Computed values

| Formula | Symmetry | Case | Method | Result |
|---|---|---|---|---|
| Al8C2S5O3 | No. 1 | - | mBJ | theoretical bandgap 4.01 eV |
| Fe4Zn3(101) surface | No. 139 | 8.6 Å thick | WC | average DOS within approximately ±0.2 eV of the Fermi level 0.799 states/eV per atom; spin polarization P close to the Fermi level -36.88 %; maximum local spin moment 2.946 Bohr magnetons |
| Rb2CaZn2Se2S2 | No. 8 | - | HSE06 | electron effective mass m* 0.26 m_e |
| RbCuCl3 | No. 15 | neutral rubidium vacancy defect (VRb), supercell size: 40 atoms, reference: pure elements | PET-OMat-S (machine-learned potential) | E_f 4.24 eV |